PBE run on MoTi2N3 (Immm), under 8 GPa finished: cell volume per atom = 9.5 Å³ per atom
PBE run on PtNi2Co2Si3 (Pm) finished: near-Fermi-level density of states (DOS, window half-width ≈ 0.2 eV) = 0.681 states/eV per atom, spin polarization P close to the Fermi level = -17.05 %, highest spin moment of any atom = 0.823 μ_B
PBEsol run on L10 ZnPt finished: ΔHf = -0.57 eV/atom
PBEsol+D3 run on PbSiCl6 (P312) finished: cell volume per atom = 27.9 Å³ per atom
MACE-MPA-0 (machine-learned potential) run on Co2FeWP2 (Pmc21), (001) plane strained biaxially by -4.5% finished: cell volume per atom = 10.9 Å³ per atom
LDA run on tungsten diarsenide (P6222) finished: cell volume per atom = 15.7 Å³ per atom
PBE run on AlSc5N6 (C2/m), (001) plane strained biaxially by +2% finished: E_strained − E_unstrained = 11.01 meV atom⁻¹, average in-plane stress (tensile positive) = 8.075 GPa
MACE-MPA-0 (machine-learned potential) run on CdCuS2 (P-4m2), under 6 GPa finished: cell volume per atom = 19.8 Å³ per atom
PBEsol run on ordered NaCl0.5Br0.5 (R-3m), lattice parameters set to Ag2ClBr values finished: G_VRH = 17.33 GPa, Young's modulus E in the Hill approximation = 45.03 GPa, elastic stiffness constant C11 = 59.63 GPa, elastic stiffness constant C12 = 22.45 GPa, elastic stiffness constant C13 = 30.47 GPa
MACE-MPA-0 (machine-learned potential) run on NiPtFeMn (Pmmm), (001) plane strained biaxially by -2.4% finished: E_strained − E_unstrained = 8.852 meV atom⁻¹, average in-plane stress (tensile positive) = -4.864 GPa
TPSS run on ordered In0.75Al0.25N (Cm), (001) plane strained biaxially by +0.75% finished: cell volume per atom = 14.6 Å³ per atom
PET-OMat-S (machine-learned potential) run on AlTa3 (Pm-3n) (remark: without LO-TO splitting) finished: maximum zone-center phonon frequency (no LO-TO splitting) = 289 cm^-1